Crystal & Case & Method & Remark & Reaction energy (electronic) [eV] & Gibbs reaction energy at 200 °C, all gases at 1 bar each [eV] & Gibbs reaction energy at 300 °C, all gases at 1 bar each [eV] & Gibbs reaction energy at 400 °C, all gases at 1 bar each [eV] \\
\hline
balanced reaction Ru(CH$_2$CHCHCH$_2$)(CO)$_3$(g) + 2 N$_2$H$_4$(g) ⟶ Ru(s) + 5 H$_2$(g) + 3 CO(g) + 4 HCN(g) & - & rev-vdW-DF2 & this method missed its lab check, putting depositions too far uphill & 7.05 & -0.42 & -1.67 & -2.92 \\
reaction Ir(CH2CHCHCH2)Cp(g) + 47/2 H2O2(g) → Ir(s) + 9 CO2(g) + 29 H2O(g) & - & RPBE//rev-vdW-DF2 & this method missed its lab check, putting depositions too far uphill & -76.10 & -85.19 & -87.00 & -88.75 \\
reaction Rh(acac)3(g) + 3/2 Al(CH3)3(g) → Rh(s) + 3/2 Al(acac)(CH3)2(g) + 3/2 Hacac(g) + 3/4 C2H4(g) & Hacac: acetylacetone (enol), acac: acetylacetonate & r²SCAN+rVV10//rev-vdW-DF2 & this method missed its lab check, putting depositions too far uphill & -2.85 & -3.82 & -4.00 & -4.19 \\
MoSi2 deposition via Mo(CO)6(g) + 2 SiHCl3(g) + 2 H2(g) → MoSi2(s) + 6 CO(g) + 6 HCl(g) & - & r²SCAN+rVV10//rev-vdW-DF2 & this method missed its lab check, putting depositions too far uphill & 8.49 & 3.45 & 2.48 & 1.51 \\
Mo(s) formation from Mo(CH$_2$CHCHCH$_2$)$_3$(g) and 12 NH$_3$(g) with 12 HCN(g) and 21 H$_2$(g) as by-products & - & RPBE//rev-vdW-DF2 & this method missed its lab check, putting depositions too far uphill & 22.52 & 4.90 & 2.21 & -0.53 \\
reaction 2 RuCl4(g) + 17/3 SiH3N(CH3)2(g) → Ru2Si3(s) + 8/3 SiHCl3(g) + 17/3 CH3NCH2(g) + 10 H2(g) & - & r²SCAN+rVV10//rev-vdW-DF2 & this method missed its lab check, putting depositions too far uphill & -4.89 & -12.05 & -13.29 & -14.54 \\
reaction Ni(tmeda)Cl2(g) + 8 SiH2Cl2(g) → NiSi2(s) + tmeda(g) + 6 SiHCl3(g) + 5 H2(g) & tmeda: tetramethylethylenediamine & RPBE//rev-vdW-DF2 & this method missed its lab check, putting depositions too far uphill & -2.09 & -3.74 & -4.02 & -4.32 \\
reaction 2 RuSi(s) + SiH3CH3(g) → Ru2Si3(s) + H2(g) + CH4(g) & - & RPBE//rev-vdW-DF2 & not checked against measurements & -0.89 & -1.28 & -1.36 & -1.45 \\
reaction TaCp(CO)4(g) + 2 SiH3N(CH3)2(g) → TaSi2(s) + 2 CH3NCH2(g) + 5/3 CH3CCH(g) + 4 CO(g) + 19/6 H2(g) & - & rev-vdW-DF2 & this method missed its lab check, putting depositions too far uphill & 7.27 & 1.37 & 0.27 & -0.82 \\